C22H14N2 (No. 14), under an applied pressure of 2 GPa by rVV10 => lowest optical phonon at the zone centre (negative if imaginary) 48.61 cm⁻¹
SnGe2SiS8 (No. 81) by MACE-MPA-0 (machine-learned potential) => lowest optical phonon at the zone centre (negative if imaginary) 55.74 cm⁻¹
YRuF6 (No. 166) by SevenNet-0 (machine-learned potential) => lowest optical phonon at the zone centre (negative if imaginary) -129.4 cm⁻¹
InGaAs2 (P3m1), on the lattice of InGaP2 by optB88-vdW => lowest optical phonon at the zone centre (negative if imaginary) 40.36 cm⁻¹
Ag5V2 (No. 139) by MACE-MPA-0 (machine-learned potential) (remark: doubtful: it relaxed to a cell whose proportions differ from the given one's by over 8%) => lowest optical phonon at the zone centre (negative if imaginary) 43.18 cm⁻¹
Cd3Hg2S5 (Imm2) by Stillinger-Weber (force field) => lowest optical phonon at the zone centre (negative if imaginary) 59.32 cm⁻¹
Bi2Si2O7 (No. 12) by DFT-PBEsol => lowest optical phonon at the zone centre (negative if imaginary) 59.11 cm⁻¹
IrTa2O6 (No. 164) by DFT-PBEsol => lowest optical phonon at the zone centre (negative if imaginary) 70.00 cm⁻¹